| crystal | symmetry | method | remark | energy of mixing from Mg3Zn2STe4 and Mg3Hg2STe4 in the R3m structure [meV/atom] |
|---|---|---|---|---|
| Mg<sub>3</sub>ZnHgSTe<sub>4</sub> | Cm | DFT-PBEsol | doubtful: the cell and its end members may not have kept one structure | -2.442 |